{"compound": "Pt2ZrTeSe5", "space_group": "Cm", "method": "optPBE-vdW", "remark": "doubtful", "conduction-band effective mass [m₀]": 0.59}
{"compound": "Li2N2C2SO", "space_group": "Pm", "method": "rev-vdW-DF2", "conduction-band effective mass [m₀]": 1.72}